Simulation summary

DFT-PBE run on rhombohedral FeNi (space group R3̄m, #166), (112̄0) surface, 3.7 Å thick film finished: magnetic moment per atom = 1.78 μB/atom
DFT (LDA) run on cobalt, (111)-oriented film, approximately 10 Å thick, with Pt on the outermost Co sites finished: magnetic moment per atom = 1.06 μB/atom
DFT-r2SCAN run on tetragonal FeNi₃ (space group I4/mmm, #139), (100) surface, 7.0 Å thick film finished: magnetic moment per atom = 1.29 μB/atom
DFT-PBEsol run on cobalt aluminide, (110)-oriented film, approximately 10 Å thick, with Pt on the outermost Al sites finished: magnetic moment per atom = 0.47 μB/atom
DFT-PBE run on rhombohedral TiKSe₂ (space group R3m, #160) finished: magnetic moment per atom = 0.24 μB/atom
r²SCAN+rVV10 run on CuAl2-type diiron boride, (101) surface, 8.0 Å thick film finished: magnetic moment per atom = 1.59 μB/atom
DFT-PBEsol run on Ni8MgMn3Sn4 (space group Pm-3m) finished: magnetic moment per atom = 0.75 μB/atom
revPBE run on orthorhombic IrCoMn₂Si₂ (space group Pmc2₁, #26) finished: magnetic moment per atom = 1.02 μB/atom
DFT-PBE run on RuCoSi2 (space group P21) finished: magnetic moment per atom = 0.22 μB/atom
PBE+D3(BJ) run on CdCl2-type nickel chloride (space group R3̄m, #166), nanosheet, layer count 1 finished: magnetic moment per atom = 0.67 μB/atom
DFT-PBE run on orthorhombic ZnNi₂Fe (space group Pmmm, #47), (110) surface, 8.1 Å thick film finished: magnetic moment per atom = 0.92 μB/atom
DFT (LDA) run on Ta3CrTe4Se4, sheet (remark: not the ground state) finished: magnetic moment per atom = 0.18 μB/atom